Simulation summary

Formula  System  Method  Remark  Impurity segregation energy with respect to the substitutional position in bulk Ir (negative = attractive) [eV]
W segregant at the Σ11 (113)[1-10] STGB in fcc Ir  replacing the least crowded iridium atom, one solute atom for every 0.86 nm²  DFT-r2SCAN  this method missed its lab check  0.09